* monoclinic Rb2H2SSe [Pm]: AFQMC energy of cohesion 2.877 eV atom⁻¹
* triclinic AlPS2TeSe [P1], 1 + 1 superlattice: AFQMC energy of cohesion 3.485 eV atom⁻¹